Relaxed structures from a DFT study of the aqueous equilibrium [Fe(C5H7O2)(H2O)4]⁺ ⇌ [Fe(C5H7O2)(OH)(H2O)3] + H⁺; ligand, in any protonation state: acetylacetonate

They can include metastable forms and fragments. Learned potentials proposed many of the starting structures.

A dissolved species (5 C, 1 Fe, 12 H and 5 O atoms, quintet), relaxed in B3LYP-D4 in a continuum of water:
23
pbc="F F F"
Fe 0.953 1.291 -0.164
C -0.459 -2.026 2.268
C -0.234 -1.208 1.023
O 0.408 -0.107 1.19
C -0.721 -1.672 -0.208
C -0.572 -1.011 -1.449
C -1.145 -1.641 -2.694
O 0.026 0.104 -1.599
H -1.012 -1.421 3.006
H -1.014 -2.952 2.069
H 0.515 -2.275 2.721
H -1.253 -2.623 -0.209
H -1.871 -0.949 -3.151
H -1.637 -2.601 -2.493
H -0.337 -1.793 -3.429
O 1.712 2.506 1.616
O 2.426 1.896 -1.263
O -0.681 2.715 -0.114
H -0.519 3.578 0.301
H 1.049 2.634 2.313
H 3.015 2.54 -0.845
H -1.12 2.91 -0.958
H 2.472 2.107 2.07

A dissolved species (5 C, 1 Fe, 10 H and 4 O atoms, quintet), relaxed in B3LYP-D4 in a continuum of water:
20
pbc="F F F"
Fe 1.224 -0.494 -1.46
C -2.313 -1.799 0.626
C -1.201 -0.886 0.183
O -0.373 -1.38 -0.664
C -1.125 0.423 0.697
C -0.16 1.388 0.35
C -0.229 2.765 0.955
O 0.804 1.185 -0.473
H -2.899 -2.11 -0.255
H -2.98 -1.324 1.356
H -1.881 -2.713 1.066
H -1.893 0.722 1.41
H -1.063 2.871 1.66
H 0.718 2.984 1.474
H -0.337 3.511 0.15
O 2.721 -1.252 -0.097
O 1.896 -0.792 -3.207
H 2.98 -2.183 -0.198
H 3.554 -0.757 -0.046
H 2.556 -0.159 -3.526

A dissolved species (5 C, 1 Fe, 12 H and 5 O atoms, quintet), relaxed in B3LYP-D4 in a continuum of water:
23
pbc="F F F"
Fe 0.565 0.512 -1.481
C -1.272 -2.563 0.986
C -0.512 -1.301 0.668
O -0.388 -1.028 -0.583
C -0.002 -0.518 1.714
C 0.737 0.677 1.556
C 1.221 1.412 2.782
O 1.035 1.193 0.43
H -1.358 -2.743 2.065
H -2.281 -2.502 0.545
H -0.766 -3.421 0.513
H -0.187 -0.861 2.731
H 0.811 2.435 2.777
H 2.319 1.504 2.741
H 0.933 0.911 3.715
O -0.261 -0.304 -3.448
O -0.955 2.032 -1.763
O 2.234 0.995 -2.332
H -1.225 -0.416 -3.454
H -1.225 2.524 -0.971
H 2.267 0.844 -3.287
H -1.779 1.795 -2.218
H 0.09 -1.177 -3.687

A dissolved species (5 C, 1 Fe, 12 H and 5 O atoms, quintet), relaxed in B3LYP-D4 in a continuum of water:
23
pbc="F F F"
Fe -1.597 -0.303 -0.298
C 1.749 2.465 -0.065
C 0.978 1.188 0.148
O -0.213 1.169 -0.335
C 1.578 0.123 0.838
C 0.963 -1.118 1.123
C 1.733 -2.162 1.894
O -0.222 -1.429 0.773
H 1.803 2.681 -1.145
H 1.203 3.301 0.403
H 2.764 2.418 0.349
H 2.598 0.269 1.192
H 1.182 -2.411 2.816
H 1.793 -3.085 1.295
H 2.746 -1.831 2.155
O -3.217 -0.939 0.537
O -2.756 1.161 -1.661
O -1.241 -1.369 -2.154
H -0.494 -1.988 -2.159
H -4.04 -0.545 0.216
H -3.704 1.173 -1.451
H -1.149 -0.84 -2.963
H -2.459 2.072 -1.507

A dissolved species (5 C, 1 Fe, 12 H and 5 O atoms, quintet), relaxed in B3LYP-D4 in a continuum of water:
23
pbc="F F F"
Fe -1.58 -0.234 -0.291
C 1.81 2.479 -0.032
C 1.024 1.208 0.161
O -0.161 1.206 -0.337
C 1.607 0.131 0.847
C 0.98 -1.108 1.11
C 1.738 -2.17 1.868
O -0.206 -1.404 0.75
H 1.885 2.702 -1.109
H 1.265 3.318 0.433
H 2.818 2.421 0.398
H 2.625 0.264 1.212
H 1.174 -2.442 2.775
H 1.807 -3.079 1.247
H 2.748 -1.847 2.151
O -3.159 -0.806 0.664
O -2.729 1.191 -1.662
O -1.295 -1.343 -2.133
H -0.556 -1.972 -2.142
H -3.988 -0.412 0.359
H -3.485 0.777 -2.109
H -1.218 -0.838 -2.958
H -3.105 1.958 -1.201

A dissolved species (5 C, 1 Fe, 12 H and 5 O atoms, quintet), relaxed in B3LYP-D4 in a continuum of water:
23
pbc="F F F"
Fe -1.61 -0.31 -0.285
C 1.743 2.451 -0.082
C 0.969 1.179 0.145
O -0.228 1.164 -0.324
C 1.571 0.114 0.834
C 0.952 -1.121 1.133
C 1.72 -2.164 1.906
O -0.238 -1.427 0.794
H 1.785 2.664 -1.163
H 1.208 3.292 0.391
H 2.764 2.401 0.318
H 2.595 0.257 1.178
H 1.173 -2.406 2.832
H 1.775 -3.09 1.311
H 2.736 -1.836 2.161
O -3.237 -0.976 0.51
O -2.792 1.16 -1.628
O -1.23 -1.351 -2.153
H -0.467 -1.95 -2.165
H -4.06 -0.62 0.148
H -3.654 1.379 -1.239
H -1.156 -0.815 -2.959
H -2.318 2.006 -1.666

A dissolved species with 12 outer waters (5 C, 1 Fe, 36 H and 17 O atoms, quintet), relaxed in B3LYP-D4 in a continuum of water:
59
pbc="F F F"
Fe 0.774 0.119 -0.757
C 3.946 2.931 0.319
C 3.192 1.629 0.294
O 2.167 1.594 -0.488
C 3.62 0.564 1.097
C 2.992 -0.696 1.202
C 3.567 -1.733 2.13
O 1.945 -1.029 0.554
H 4.238 3.204 -0.708
H 3.278 3.728 0.687
H 4.838 2.888 0.956
H 4.51 0.727 1.704
H 2.798 -2.031 2.862
H 3.827 -2.634 1.551
H 4.457 -1.374 2.662
O -0.94 -0.083 0.208
O -0.149 1.45 -2.299
O 1.014 -1.204 -2.373
H 1.191 -2.169 -2.227
H -1.706 0.062 -0.368
H -1.078 1.14 -2.409
H 0.343 -1.138 -3.097
H -0.196 2.358 -1.941
O -1.74 -2.649 0.435
H -2.161 -2.679 1.325
H -1.376 -1.722 0.379
O 0.488 3.711 -0.773
H 1.26 3.103 -0.668
H 0.85 4.598 -0.913
O -3.636 2.439 -0.873
H -2.875 2.562 -0.253
H -3.763 3.303 -1.292
O -0.906 -0.92 -4.323
H -1.607 -0.409 -3.874
H -1.328 -1.757 -4.57
O -0.919 -0.332 2.918
H -1.091 0.571 3.265
H -0.939 -0.223 1.934
O -2.735 0.462 -2.575
H -3.14 1.169 -2.016
H -3.022 -0.398 -2.181
O 0.872 -3.549 0.715
H -0.091 -3.347 0.651
H 1.292 -2.656 0.748
O -2.647 -2.42 3.071
H -3.559 -2.105 3.158
H -2.084 -1.605 3.128
O -1.454 2.567 0.84
H -0.778 3.094 0.358
H -1.191 1.626 0.678
O -3.458 -2.031 -1.628
H -2.905 -2.316 -0.857
H -4.372 -2.074 -1.311
O -1.398 2.379 3.574
H -0.606 2.806 3.934
H -1.382 2.58 2.606
O 1.551 -3.82 -1.893
H 0.935 -4.42 -2.341
H 1.286 -3.84 -0.935

A dissolved species with 12 outer waters (5 C, 1 Fe, 38 H and 18 O atoms, quintet), relaxed in B3LYP-D4 in a continuum of water:
62
pbc="F F F"
Fe 0.204 0.817 0.075
C 3.292 3.91 0.493
C 2.702 2.525 0.471
O 1.461 2.452 0.148
C 3.512 1.421 0.784
C 3.11 0.066 0.76
C 4.119 -1.01 1.071
O 1.93 -0.327 0.482
H 3.199 4.359 -0.51
H 2.711 4.544 1.183
H 4.347 3.915 0.794
H 4.55 1.627 1.042
H 3.762 -1.603 1.928
H 4.193 -1.696 0.211
H 5.114 -0.605 1.298
O -1.004 -0.786 0.074
O -1.551 2.133 -0.527
O 0.563 0.585 -2.178
H 0.982 -0.307 -2.254
H -0.96 -1.244 -0.775
H -2.158 2.201 0.244
H -0.337 0.499 -2.566
H -1.199 3.033 -0.735
O -0.314 1.194 2.21
H -1.286 1.312 2.264
H -0.078 0.431 2.792
O -3.152 -1.846 -2.092
H -3.448 -1.659 -1.177
H -2.833 -0.968 -2.403
O -3.342 -2.897 2.471
H -2.359 -2.857 2.332
H -3.476 -2.644 3.396
O 1.601 -1.934 -1.832
H 1.72 -1.621 -0.911
H 0.756 -2.433 -1.841
O 1.147 3.029 -3.371
H 0.755 2.998 -4.257
H 1.022 2.122 -3.006
O -2.134 0.664 -2.756
H -2.106 1.261 -1.967
H -2.491 1.197 -3.482
O -0.694 -2.625 1.892
H -0.791 -1.911 1.177
H -0.332 -3.401 1.406
O 0.125 -4.669 0.194
H -0.245 -4.241 -0.614
H 1.084 -4.669 0.055
O -0.022 4.315 -1.162
H 0.269 4.02 -2.054
H 0.6 3.816 -0.579
O 0.541 -0.98 3.635
H 0.151 -1.115 4.511
H 0.145 -1.686 3.061
O -3.548 -0.794 0.597
H -2.553 -0.768 0.399
H -3.629 -1.5 1.275
O -0.859 -3.356 -2.049
H -0.852 -3.892 -2.857
H -1.717 -2.856 -2.069
O -3.038 1.626 1.728
H -3.39 0.758 1.396
H -3.772 2.069 2.179
